First-principles data

[rev-vdW-DF2 on r²SCAN+rVV10 geometries] individual Ni atom on a free-standing 1H-WSe2 membrane with a single-atom W vacancy (remark: the same calculation in r2SCAN+rVV10 missed its lab check; the saddle is unconfirmed): energy relative to the free atom (at the transition state for passing through) = -6.36 eV, energy relative to an adatom on the pristine sheet (at the transition state for passing through) = -3.58 eV
[r²SCAN+rVV10] isolated N atom on suspended pristine monolayer h-BN (remark: r2SCAN+rVV10 missed the one such barrier measured; bonds of the sheet break open; changing places with one of the sheet's atoms may be far easier; changing places with one of the sheet's atoms is probably far easier): energy relative to the free atom (at the transition state for passing through) = 2.36 eV, energy relative to ½ N2 (at the transition state for passing through) = 7.14 eV
[r²SCAN+rVV10] one W atom on free-standing monolayer 1T-TiS2 with one S vacancy in the upper face (remark: this method missed its lab check; a lower path may be missing; the highest hop lies on one face, not in the crossing): energy relative to the free atom (at the transition state for passing through) = -3.88 eV, energy relative to bulk W (at the transition state for passing through) = 4.47 eV, energy relative to an adatom on the pristine sheet (at the transition state for passing through) = 1.53 eV
[rev-vdW-DF2 on r²SCAN+rVV10 geometries] 1T-PtSe2 monolayer, free-standing, with one top-side Se point vacancy and one Mo atom (remark: the same calculation in r2SCAN+rVV10 missed its lab check): energy relative to the free atom (at the transition state for passing through) = -1.96 eV, energy relative to an adatom on the pristine sheet (at the transition state for passing through) = -0.07 eV
[RPBE on r²SCAN+rVV10 geometries] one Y atom on free-standing pristine monolayer InSe (remark: the same calculation in r2SCAN+rVV10 missed its lab check; may not be converged): energy relative to the free atom (at the transition state for passing through) = -1.20 eV
[r²SCAN+rVV10] single Fe atom on freestanding 1T-SnS2 monolayer with two S vacancies at nearest sites on opposite faces (remark: this method missed its lab check): energy relative to the free atom (at the transition state for passing through) = -2.70 eV, energy relative to bulk Fe (at the transition state for passing through) = 2.19 eV, energy relative to an adatom on the pristine sheet (at the transition state for passing through) = 0.96 eV
[r²SCAN+rVV10] one Mo atom on free-standing monolayer 1H-MoS2 with Nb in place of one Mo (remark: this method missed its lab check): energy relative to the free atom (at the transition state for passing through) = 0.26 eV, energy relative to bulk Mo (at the transition state for passing through) = 6.25 eV, energy relative to an adatom on the pristine sheet (at the transition state for passing through) = 1.44 eV
[HSE06+rVV10 on r²SCAN+rVV10 geometries] single V atom on freestanding graphene with a H-terminated four-atom hole (one C and its three neighbours), one H on each of 6 rim atoms (remark: the same calculation in r2SCAN+rVV10 missed its lab check; may not be converged): energy relative to the free atom (at the transition state for passing through) = -1.79 eV, energy relative to an adatom on the pristine sheet (at the transition state for passing through) = -1.03 eV
[HSE06+rVV10 on r²SCAN+rVV10 geometries] one Ru atom on free-standing pristine graphene, at 2% biaxial tension (remark: the same calculation in r2SCAN+rVV10 missed its lab check; the saddle is unconfirmed): energy relative to the free atom (at the transition state for passing through) = 6.62 eV
[rev-vdW-DF2 on r²SCAN+rVV10 geometries] one Ca atom on free-standing monolayer GaSe with one Se vacancy in the upper face (remark: the same calculation in r2SCAN+rVV10 missed its lab check): energy relative to the free atom (at the transition state for passing through) = -1.73 eV, energy relative to an adatom on the pristine sheet (at the transition state for passing through) = -0.22 eV
[rev-vdW-DF2 on r²SCAN+rVV10 geometries] single Y adatom on a free-standing pristine GaS monolayer (remark: the same calculation in r2SCAN+rVV10 missed its lab check): energy relative to the free atom (at the transition state for passing through) = -1.27 eV
[RPBE on r²SCAN+rVV10 geometries] isolated Li atom on substrate-free 1H-WS2 single layer with two side-by-side through-thickness S divacancies (remark: the same calculation in r2SCAN+rVV10 missed its lab check; the top is a crossing of two electronic states): energy relative to the free atom (at the transition state for passing through) = 0.94 eV, energy relative to an adatom on the pristine sheet (at the transition state for passing through) = 1.89 eV
[HSE06+rVV10 on r²SCAN+rVV10 geometries] single Ni atom on S-deficient freestanding monolayer 1H-MoS2, two neighbouring S atoms removed from the top surface (remark: the same calculation in r2SCAN+rVV10 missed its lab check; the top is a crossing of two electronic states): energy relative to the free atom (at the transition state for passing through) = -0.33 eV, energy relative to an adatom on the pristine sheet (at the transition state for passing through) = 1.98 eV
[r²SCAN+rVV10] single Fe atom on free-standing graphene with a six-atom vacancy (one ring removed) whose 6 edge atoms are each terminated by one H (remark: this method missed its lab check; a lower path may be missing): energy relative to the free atom (at the transition state for passing through) = 0.23 eV, energy relative to bulk Fe (at the transition state for passing through) = 5.12 eV, energy relative to an adatom on the pristine sheet (at the transition state for passing through) = 0.89 eV
[RPBE on r²SCAN+rVV10 geometries] single Re atom on a freestanding h-BN monolayer with a tetravacancy made by removing one boron atom and its three nearest neighbours (remark: the same calculation in r2SCAN+rVV10 missed its lab check; the path didn't fully converge; a second code binds it more weakly): energy relative to the free atom (at the transition state for passing through) = -2.46 eV
[RPBE on r²SCAN+rVV10 geometries] 1T-HfS2 monolayer, free-standing, with one top-side S point vacancy and one Na atom (remark: the same calculation in r2SCAN+rVV10 missed its lab check): energy relative to the free atom (at the transition state for passing through) = 1.54 eV, energy relative to an adatom on the pristine sheet (at the transition state for passing through) = 3.57 eV
[RPBE on r²SCAN+rVV10 geometries] single Ti atom on freestanding pristine monolayer 1H-MoSe2 (remark: the same calculation in r2SCAN+rVV10 missed its lab check): energy relative to the free atom (at the transition state for passing through) = -0.92 eV
[rev-vdW-DF2 on r²SCAN+rVV10 geometries] one In atom on free-standing monolayer 1T-HfSe2 with two Se vacancies, one in each face and as close as they can be (remark: the same calculation in r2SCAN+rVV10 missed its lab check; may not be converged; the empty opening is metastable): energy relative to the free atom (at the transition state for passing through) = -1.45 eV, energy relative to an adatom on the pristine sheet (at the transition state for passing through) = 0.76 eV
[rev-vdW-DF2 on r²SCAN+rVV10 geometries] one K atom on a free-standing pristine HfSe2 monolayer with the octahedral 1T structure (remark: the same calculation in r2SCAN+rVV10 missed its lab check; may not be converged): energy relative to the free atom (at the transition state for passing through) = 3.12 eV
[rev-vdW-DF2 on r²SCAN+rVV10 geometries] one Pt atom on a free-standing pristine HfS2 monolayer with the octahedral 1T structure (remark: the same calculation in r2SCAN+rVV10 missed its lab check; may not be converged): energy relative to the free atom (at the transition state for passing through) = -2.46 eV
[HSE06+rVV10 on r²SCAN+rVV10 geometries] one Zn atom on a substrate-free GaSe single layer with an isolated Se vacancy in the uppermost Se plane (remark: the same calculation in r2SCAN+rVV10 missed its lab check; may not be converged): energy relative to the free atom (at the transition state for passing through) = 0.97 eV, energy relative to an adatom on the pristine sheet (at the transition state for passing through) = 1.13 eV
[RPBE on r²SCAN+rVV10 geometries] one Re atom on free-standing monolayer 1H-MoS2 with one S vacancy in the upper face (remark: the same calculation in r2SCAN+rVV10 missed its lab check; a second code binds it more weakly): energy relative to the free atom (at the transition state for passing through) = -0.30 eV
[HSE06+rVV10 on r²SCAN+rVV10 geometries] one Cr atom on free-standing monolayer 1H-MoS2 with O in place of one S of the upper face (remark: the same calculation in r2SCAN+rVV10 missed its lab check; the path crosses beside the opening): energy relative to the free atom (at the transition state for passing through) = 2.29 eV, energy relative to an adatom on the pristine sheet (at the transition state for passing through) = 3.50 eV
[HSE06+rVV10 on r²SCAN+rVV10 geometries] one Hf atom on free-standing monolayer 1H-MoS2 with two neighbouring empty S columns (remark: the same calculation in r2SCAN+rVV10 missed its lab check): energy relative to the free atom (at the transition state for passing through) = -5.34 eV, energy relative to an adatom on the pristine sheet (at the transition state for passing through) = -2.71 eV
[r²SCAN+rVV10] one Zr atom on free-standing pristine monolayer GaS (remark: this method missed its lab check; the atom pulls one of the sheet's from its place): energy relative to the free atom (at the transition state for passing through) = -2.05 eV, energy relative to bulk Zr (at the transition state for passing through) = 3.91 eV
[HSE06+rVV10 on r²SCAN+rVV10 geometries] one Ga atom on free-standing monolayer h-BN with a four-atom hole (one B and its three neighbours) (remark: the same calculation in r2SCAN+rVV10 missed its lab check; the top is a crossing of two electronic states): energy relative to the free atom (at the transition state for passing through) = 1.42 eV, energy relative to an adatom on the pristine sheet (at the transition state for passing through) = 1.73 eV
[HSE06+rVV10 on r²SCAN+rVV10 geometries] Rh/1H-MoSe2 free-standing monolayer with one Se2 double vacancy, both Se atoms of a column removed (one Rh atom) (remark: the same calculation in r2SCAN+rVV10 missed its lab check; the saddle is unconfirmed): energy relative to the free atom (at the transition state for passing through) = -2.89 eV, energy relative to an adatom on the pristine sheet (at the transition state for passing through) = -0.47 eV
[HSE06+rVV10 on r²SCAN+rVV10 geometries] 1T-SnS2 monolayer, free-standing, with one top-side S point vacancy and one Zn atom (remark: the same calculation in r2SCAN+rVV10 missed its lab check; may not be converged): energy relative to the free atom (at the transition state for passing through) = -0.38 eV, energy relative to an adatom on the pristine sheet (at the transition state for passing through) = 0.63 eV
[r²SCAN+rVV10] one Al atom adsorbed on 2% biaxially tensile-strained free-standing pristine monolayer 1H-WSe2 (remark: this method missed its lab check; the saddle is unconfirmed): energy relative to the free atom (at the transition state for passing through) = 0.50 eV, energy relative to bulk Al (at the transition state for passing through) = 4.23 eV
[HSE06+rVV10 on r²SCAN+rVV10 geometries] one Mo adatom on free-standing monolayer h-BN with a tetravacancy (one N and its three neighbours removed) with O substituted at all 6 rim sites (remark: the same calculation in r2SCAN+rVV10 missed its lab check; the top is a crossing of two electronic states): energy relative to the free atom (at the transition state for passing through) = 0.63 eV, energy relative to an adatom on the pristine sheet (at the transition state for passing through) = 0.86 eV
[r²SCAN+rVV10] one Cr atom on free-standing graphene with a divacancy whose 4 rim atoms each carry one H (remark: this method missed its lab check): energy relative to the free atom (at the transition state for passing through) = -0.19 eV, energy relative to bulk Cr (at the transition state for passing through) = 3.56 eV, energy relative to an adatom on the pristine sheet (at the transition state for passing through) = 0.23 eV
[r²SCAN+rVV10] one molybdenum adatom on unsupported graphene with a 555–777 reconstructed divacancy (remark: this method missed its lab check; the saddle is unconfirmed): energy relative to the free atom (at the transition state for passing through) = 1.33 eV, energy relative to bulk Mo (at the transition state for passing through) = 7.33 eV, energy relative to an adatom on the pristine sheet (at the transition state for passing through) = 1.63 eV